{"compound": "La3Ga8Al3 intermetallic", "space_group": "Immm", "method": "r²SCAN", "spectral extent of optical hyperbolicity [eV]": 0.00, "mean imaginary part of the interband dielectric function from 800 to 2500 nm": 62}
{"compound": "Pd5Pt6Zn intermetallic", "space_group": "Immm", "method": "r²SCAN", "plasma frequency [eV]": 4.53, "RMS Fermi velocity [×10⁵ m/s]": 2.82, "product of resistivity and mean free path [×10⁻¹⁶ Ω m²]": 8.27, "minimum unscreened plasma frequency [eV]": 4.31, "highest plasma frequency ω_p in any direction [eV]": 4.86, "electrical resistivity times electron mean free path (ρ·λ) for transport along the best axis [×10⁻¹⁶ Ω m²]": 7.21}
{"compound": "FrRbAg2Po2", "space_group": "P-3m1", "method": "r2SCAN+rVV10", "minimum Ag–Po interatomic distance [Å]": 2.86, "minimum Rb–Ag interatomic distance [Å]": 3.80, "minimum Fr–Po interatomic distance [Å]": 4.04}
{"compound": "thallium niobium oxide (Tl3NbO4)", "space_group": "Imm2", "method": "r²SCAN", "hole effective mass along the b axis [m₀]": 0.73, "hole eff. mass (a direction) [m₀]": 1.4, "m_h* (∥ c) [m₀]": 1.5}
{"compound": "calcium copper titanium oxide (CaCu3Ti4O12)", "space_group": "Im-3", "method": "r²SCAN", "elastic constant C11 [GPa]": 421, "elastic constant C12 [GPa]": 132, "elastic constant C44 [GPa]": 110}
{"compound": "BaMg2PtZn intermetallic", "space_group": "I4mm", "method": "r²SCAN", "interband part of Im ε(ω) at a photon energy of 3 eV": 7.2, "interband part of Im ε(ω) at a photon energy of 5 eV": 2.8}
{"compound": "barium lanthanum titanium oxide (Ba2LaTi3O9)", "space_group": "Cmmm", "method": "r2SCAN+U", "Ba 5p orbital occupancy per atom": 5.9, "barycentre of the filled part of the Ba 5p band referenced to the Fermi energy [eV]": -13.26, "La 5d orbital occupancy per atom": 1.1, "barycentre of the filled part of the La 5d band referenced to the Fermi energy [eV]": -5.64, "La 4f orbital occupancy per atom": 0.2, "barycentre of the filled part of the La 4f band referenced to the Fermi energy [eV]": -4.54}
{"compound": "magnesium nickel silicide (MgNiSi)", "space_group": "P4/nmm", "method": "r²SCAN", "CIE 1976 lightness": 71, "a* coordinate in CIELAB color space": 3, "CIELAB yellow-blue coordinate b*": 9, "C* value in CIELAB color space": 9}
{"compound": "palladium tin arsenide (Pd8SnAs2)", "space_group": "C2/m", "method": "r²SCAN", "interband part of Im ε(ω) at a photon energy of 0.5 eV": 58, "interband part of Im ε(ω) at a photon energy of 0.75 eV": 42, "interband part of Im ε(ω) at a photon energy of 1 eV": 34, "interband part of Im ε(ω) at a photon energy of 1.25 eV": 27, "interband part of Im ε(ω) at a photon energy of 1.5 eV": 24, "interband part of Im ε(ω) at a photon energy of 2 eV": 18}
{"compound": "HfZr2Au intermetallic", "space_group": "P4/mmm", "method": "r²SCAN", "calculated band gap E_g [eV]": 0.00}
{"compound": "MgNb2Rh3 intermetallic", "space_group": "P4/mmm", "method": "r²SCAN", "CIE 1976 lightness": 82, "a* coordinate in CIELAB color space": 0.00, "CIELAB yellow-blue coordinate b*": 6, "C* value in CIELAB color space": 6}
{"compound": "LaNb2Os2 intermetallic", "space_group": "I4/mmm", "method": "r²SCAN", "E_form [eV/atom]": -0.27}
{"compound": "palladium iridium fluoride (PdIrF6)", "space_group": "P-31c", "system": "193Ir Mössbauer parameters", "method": "r²SCAN", "Ir Mössbauer isomer shift with respect to iridium metal [mm/s]": -1.72}
{"compound": "SrLa2Co intermetallic", "space_group": "R-3m", "method": "r²SCAN", "calculated band gap E_g [eV]": 0.00}
{"compound": "LiMoS2", "space_group": "P-1", "method": "r²SCAN", "shear modulus [GPa]": 56.6, "Young's modulus of elasticity [GPa]": 139, "Poisson's ratio ν": 0.23, "mass per unit volume [g/cm3]": 4.50, "bulk modulus (K) [GPa]": 83.0, "universal anisotropy factor A_U": 0.58}
{"compound": "magnesium gallium sulfide (MgGa2S4)", "space_group": "R-3m", "method": "r2SCAN with spin–orbit coupling", "SOC-induced valence-band spin splitting [meV]": 0.00, "valence-band spin-splitting constant [eV Å]": 0.00, "conduction-band spin splitting Δ_c [meV]": 0.00, "conduction-band spin-splitting constant α [eV Å]": 0.00}